{"compound": "indium gallium zinc oxide (InGaZnO4)", "space_group": "P2/m, no. 10", "system": "S_O, cations ordered, O site, first shell of 2 Ga + 2 Zn with mean distance 2.03 Å, m_tot = 0 μB at q = +2 and 1 μB at q = +1, metastable (not lowest-energy) state at q = +2", "method": "DFT-HSE06", "remark": "one charge is never the lowest (negative U); a lower electronic state was found; one vibration describes it poorly; such values missed their lab check", "Huang Rhys factor (charge +2, from the geometry of charge +1)": 45, "effective phonon energy (charge +2, along the +2/+1 configuration coordinate) [meV]": 36, "effective phonon energy (charge +1, along the +2/+1 configuration coordinate) [meV]": 21}
{"compound": "bare Ru(0001) slab", "system": "reaction TaCl5 → TaCl4* + Cl*, 1.01 nm² periodic slab model", "method": "r²SCAN+rVV10", "remark": "not checked against measurements", "reaction energy (from the separated reactants to the adsorbed products, with the surface annealed) [eV]": -4.80}
{"compound": "α-cristobalite SiO2(101) with 4.9 ≡Si-OH per nm² (one OH per surface Si bearing it)", "system": "etch step (*O)2(*S)SiF + HF(g) + H2O(g) → (*O)(*S)SiF2 + *OH + H2O(g) (HF breaking the Si-O back bond, with H2O as the proton's relay; S in place of one of the site's O neighbours), in-plane supercell area: 1.63 nm2", "method": "rev-vdW-DF2//r²SCAN+rVV10", "remark": "r2SCAN+rVV10 missed its lab check on barriers; a better way to the gas may need less", "overall barrier (largest rise from any state to a later one, desorption included) [eV]": 1.34}
{"compound": "hydroxylated (-111) face of monoclinic-phase HfO2 bearing 2.3 terminal and 2.3 bridging OH groups per square nanometer", "system": "C atom (in C6H18N3Zr; bonded to 3 H and N; one of 6 alike) of the adsorbed product of the step O-H* + Zr(NMe2)4 → O-Zr(NMe2)3* + HNMe2, surface coverage 0.76 nm⁻²", "method": "PBEsol ΔSCF on r²SCAN+rVV10 geometries", "remark": "not checked against measurements; the product may have lower forms", "core-level C 1s binding-energy shift (relative to C bonded to 3 H and N in gaseous Zr(NMe2)4) [eV]": -0.28}
{"compound": "Si(001)-(2×1):H surface with SB steps of the rebonded type, bare only at the reaction site", "system": "reaction SiH3CH3(g) → SiH3* + CH3* (dissociative adsorption) at two neighbouring rebonded atoms at a step's foot (bare Si and bare Si), 4.73 nm² simulation cell", "method": "transition-state theory on RPBE//r²SCAN+rVV10", "remark": "r2SCAN+rVV10 missed its lab check on barriers", "log10 of the rate of crossing the barrier in s⁻¹ (from the gas at 1 Torr, per free site, 400 °C)": -7.1, "log10 of the rate of crossing the barrier in s⁻¹ (from the gas at 1 Torr, per free site, 600 °C)": -5.0, "log10 of the rate of crossing the barrier in s⁻¹ (from the gas at 1 Torr, per free site, 800 °C)": -3.7, "log10 of the rate of crossing the barrier in s⁻¹ (from the gas at 1 Torr, per free site, 1000 °C)": -2.8}
{"compound": "bare Mo(110) slab", "system": "reaction Mo(NtBu)2(NMe2)2 → Mo(NtBu)(NMe2)2* + NtBu* (Mo(NtBu)2(NMe2)2 = bis(tert-butylimido)bis(dimethylamido)molybdenum) at a full inhibitor layer of pyridine (bound by pyridine → C5H4N* + ½ H2; 4.6 per nm²), 1.54 nm² periodic slab model", "method": "r²SCAN+rVV10", "remark": "not checked against measurements; from a constrained structure, not a true saddle; the inhibitors move aside, over an unknown barrier", "transition-state energy (relative to the separated reactants) [eV]": 8.23, "activation barrier (from the adsorbed state) [eV]": 9.01, "shift of the transition-state energy by the inhibitor (inhibited less uninhibited surface, each at its best site) [eV]": 13.06}
{"compound": "Hf substituting for Ti in free-standing monolayer TiS3", "method": "DFT-HSE06", "most stable charge with Fermi level in mid gap [e]": 0.00, "only stable charge [e]": 0.00}